Computed values

crystal & system & theory & remark & 295 K resistivity of a 5 nm-thick film [uOhm cm] & 295 K resistivity of a 10 nm-thick film [uOhm cm] & 295 K resistivity of a 20 nm-thick film [uOhm cm] & 295 K resistivity of a 50 nm-thick film [uOhm cm] \\
\hline
rock salt YS & single-crystalline, specularity parameter p = 0, average over crystal orientations & r²SCAN + a Boltzmann size-effect model & not checked against measurements; its bulk resistivity comes from a calculation that missed its lab check & 33.3 & 28.2 & 25.8 & 24.4 \\